DFT results

trigonal LaCoZn in No. 157 | r2SCAN | density of states within about 0.4 eV of the Fermi energy: 0.772 states/eV per atom
tetragonal YbBi2O4Br in No. 123 | PBEsol | density of states within about 0.4 eV of the Fermi energy: 0.458 states/eV per atom
Z phase (NbCrN) | AM05 | density of states within about 0.4 eV of the Fermi energy: 0.392 states/eV per atom
Au7ZnIn2Sb2 in Fmmm | r2SCAN-L | density of states within about 0.4 eV of the Fermi energy: 0.368 states/eV per atom
TiAl3 in I4/mmm, Hg substituting for Al (site 1 of 5), 8.33% Hg | PBEsol | density of states within about 0.4 eV of the Fermi energy: 0.437 states/eV per atom
MoN in P31c | AM05 | density of states within about 0.4 eV of the Fermi energy: 0.392 states/eV per atom
Mg2RhSi in P63/mmc, neutral Mg vacancy, 32-atom cell | r2SCAN-L (remark: doubtful) | density of states within about 0.4 eV of the Fermi energy: 0.347 states/eV per atom
cubic ScCu5 in No. 216 | r2SCAN+D3(BJ)-ATM | density of states within about 0.4 eV of the Fermi energy: 0.516 states/eV per atom
B2 RhGa in No. 221, neutral Rh monovacancy (V_{Rh}), 32-atom supercell | OFR2 | density of states within about 0.4 eV of the Fermi energy: 0.350 states/eV per atom
monoclinic Ca3Pt6PdB2 in No. 12, Al at the Pt position (Al_{Pt}), 1 out of 18 | r2SCAN | density of states within about 0.4 eV of the Fermi energy: 0.284 states/eV per atom
LaRhNiSi2 in I-4m2, Al substituting for Ni, 1 in 5 | TM | density of states within about 0.4 eV of the Fermi energy: 0.698 states/eV per atom
orthorhombic CrCoB in No. 69 | r2SCAN | density of states within about 0.4 eV of the Fermi energy: 0.704 states/eV per atom | spin polarization ratio near the Fermi energy: -22.24 % | largest atomic spin magnetic moment: 1.381 μ_B